Computed values

formula & case & method & remark & result \\
\hline
a-Si$_3$N$_4$ with 4.3 NH$_2$/nm² and 4.3 NH/nm² & etch step (*N)2(*NH)SiF + HF(g) + NH3(g) → (*N)2SiF2 + *NH2 + NH3(g) (HF breaking the Si-N back bond (to *NH), with NH3 as the proton's relay), at the silicon atom that originally has one 1.61 Å Si-F bond and 1.70, 1.78 and 1.82 Å Si-N bonds, losing the 1.70 Å bond, 1.16 nm² per cell & r2SCAN+rVV10 & one patch of a glass that a learned potential made; one site of one small amorphous model; other bonds change too; the saddle covers only a later part of the step; the saddle may be that of another motion; the surface is metastable, as it has a lower form; so low a frequency is only rough & ν$_{imag}$(TS) (lower bound) 67 cm-1 \\
α-cristobalite SiO2(101) with 4.9 single silanols per nm² & reaction O-H* + SiMe(OMe)3 + H2O → O-SiMe(OMe)2* + MeOH + H2O (first ligand exchange), 1.63 nm² cell & r2SCAN+rVV10 & so low a frequency is only rough & lower bound for the imaginary frequency ν‡ at the saddle point 156 cm-1 \\
Cl/Si$_{0.5}$Ge$_{0.5}$(100)-(2×1) at a coverage of one Cl on each dimer atom & etch step (*Ge)SiCl3 + *Ge-Cl → *Ge + *Ge + SiCl4(g) (SiCl4 leaving, with a neighbour's Cl; once the site has reacted with 2 Cl2), at the Si that starts bonded to Cl at 2.07, Cl at 2.07, Cl at 2.08, Cl at 2.68 and Ge at 2.55 Å, whose 2.55 Å bond breaks, 1.22 nm² cell & r2SCAN+rVV10 & includes the strain of a crowded layer; one random arrangement of the alloy; so low a frequency is only rough & ν$_{imag}$(TS) (lower bound) 85 cm-1 \\
bare GaAs(110) & etch step (*As)2(*AsBr)GaBr → the surface without it + GaBr(g) (GaBr leaving; once the site has reacted with 1 Br2), 1.35 nm² cell & r2SCAN+rVV10 & a structure isn't fully relaxed; it's only for a move to another site; the saddle may be that of another motion; so low a frequency is only rough & ν$_{imag}$(TS) (lower bound) 109 cm-1 \\
silicon (100) surface in the 2×1 reconstruction with one fluorine atom at each end of every dimer & etch step F(g) → F (on the site's own Si), with the surface's Si-Si parted (the first reaction of F• near the Si-Si dimer bond of (*Si)2(*SiF)SiF; biaxially strained by -2%), periodic slab with a lateral area of 1.14 nm² & r2SCAN+rVV10 & the etchant has already bound at the start; the saddle may be that of another motion; so low a frequency is only rough & ν$_{imag}$(TS) (lower bound) 152 cm-1 \\